With AM05, we obtain for B2 AgSc [Pm-3m, no. 221] an electronic density of states near the Fermi level (within about 0.2 eV) of 0.833 states/eV per atom and an avg. Fermi velocity v<sub>F</sub> of 4.462 10⁵ m/s.

With GGA-PBE, we obtain for HfTiNbN3 [I4mm] an electronic density of states near the Fermi level (within about 0.2 eV) of 0.328 states/eV per atom.

With r²SCAN, we obtain for rock-salt ZrC [Fm-3m] (+1.5% uniaxial strain along [110]) an electronic density of states near the Fermi level (within about 0.2 eV) of 0.133 states/eV per atom, an isotropically averaged Drude plasma energy of 3.268 eV, a (ρλ)_avg over directions of 31.26 10⁻¹⁶ Ω m², an energy relative to the unstrained structure of 3.643 meV per atom and a stress along the uniaxial loading direction (positive for tension) of 5.930 GPa.

With r²SCAN, we obtain for ZnIn2 [Fm-3m] an electronic density of states near the Fermi level (within about 0.2 eV) of 0.340 states/eV per atom, a modulus of rigidity (Hill average) of 14.97 GPa, a Hill-averaged Young's modulus of 40.83 GPa, a single-crystal elastic constant C11 of 71.99 GPa, a single-crystal elastic constant C12 of 38.75 GPa and a single-crystal elastic constant C44 of 13.96 GPa.